Simulation summary

Q: What does r2SCAN+rVV10 give for orthorhombic K2AgInP2 (Ibam)?
A: The bulk modulus is 36 GPa.

Task: estimate the PBEsol result for tetragonal LiTi4N4 (I4/mmm).
Answer: bulk modulus 182 GPa

Task: estimate the r2SCAN result for monoclinic Cs4K3GaAs2 (C2/m).
Answer: bulk modulus 5 GPa

Q: What does r2SCAN+rVV10 give for Ba8AgP5 (P2221)?
A: The bulk modulus is 34 GPa.

Task: estimate the r2SCAN result for cubic Sc2TcRu (Fm-3m).
Answer: bulk modulus 145 GPa

Q: What does PBEsol give for rhombohedral CoNi4Zn2Si8 (R-3m)?
A: The bulk modulus is 164 GPa.

Task: estimate the r2SCAN+rVV10 result for trigonal InSn4Sb7 (P-3m1).
Answer: bulk modulus 58 GPa

Q: What does r2SCAN give for Cr2O4F (P4/n)?
A: The bulk modulus is 67 GPa.

Q: What does r2SCAN give for trigonal Nb6MoB8C3 (P-3m1)?
A: The bulk modulus is 306 GPa.

Task: estimate the r2SCAN result for cubic TaCoGe (F-43m).
Answer: bulk modulus 206 GPa

Q: What does r2SCAN give for hexagonal SrCo2Ga3Al6 (P6/mmm)?
A: The bulk modulus is 92 GPa.

Q: What does r2SCAN give for Sr2C12HF (P-6m2)?
A: The bulk modulus is 143 GPa.